First-principles data

Formula & Space group & System & Functional & Remark & Isotropic ¹³⁹La hyperfine coupling a [MHz] & Axial ¹³⁹La hyperfine coupling b (A∥ = a + 2b) [MHz] \\
\hline
A-lanthanum oxide & - & O vacancy paired with an O vacancy, charge -2, spin 1, on the O site with 6 La at a mean 2.73 Å and the O site with 4 La at a mean 2.39 Å, about Cs symmetry, nucleus: La with 6 O at 2.41 to 3.05 Å, with the most spin & r²SCAN on HSE06 geometries & hardly checked against measurements for such a metal; the orbital term is left out, and may be large; the isotropic part lacks core polarization & 227 & 9.45 \\
HfZrO$_4$ (HZO) & No. 7 & substitutional La on the Hf site, polar orthorhombic phase, Hf and Zr in alternate (001) planes, charge +1, spin 1, about C1 symmetry, nucleus: La with 8 O at 2.29 to 3.04 Å, part of the defect, 4.7 Å from the atom with the most spin & PBEsol on HSE06 geometries & a lower, rearranged state exists; the defect's images may have set the spin's place; the isotropic part lacks core polarization & 42.1 & 23.0 \\
alpha-alumina & - & substitutional La on the Al site, charge +1, spin 1/2, about C1 symmetry, nucleus: La with 10 O at 2.14 to 3.05 Å, part of the defect, 4.12 Å from the atom with the most spin & PBEsol on HSE06 geometries & the isotropic part lacks core polarization & -16.4 & 71.0 \\